* monoclinic AsIr2S2Sb (P21, no. 4): HSE06 heat of formation -0.71 eV/atom
* monoclinic ordered Mo0.25W0.75Pt2 (C2/m, no. 12): PET-OMAD-S (machine-learned potential) heat of formation -0.38 eV/atom
* tetragonal LiCu4Zn4 intermetallic (I4/mmm, no. 139): LDA (remark: doubtful: it includes the strain energy of another functional's geometry) heat of formation -0.10 eV/atom
* monoclinic AsIn6P5 (C2, no. 5): HSE06 heat of formation -0.34 eV/atom
* monoclinic S3SeSnZr (Cm, no. 8), freestanding sheet, 1 layer: LDA (remark: doubtful: it includes the strain energy of another functional's geometry) heat of formation -0.93 eV/atom
* monoclinic ordered Hf0.8Zr0.2Se1.6Te0.4 (Cm, no. 8), freestanding sheet, 1 layer: r2SCAN+D3(BJ)-ATM (remark: doubtful: it includes the strain energy of another functional's geometry) heat of formation -1.37 eV/atom
* orthorhombic ordered Mg0.25Zn0.25Cd0.5O (Pmmm, no. 47): AM05 heat of formation -1.45 eV/atom
* tetragonal ScZrInGa intermetallic (P4mm, no. 99): PET-MAD-S 1.6 (machine-learned potential) heat of formation -0.55 eV/atom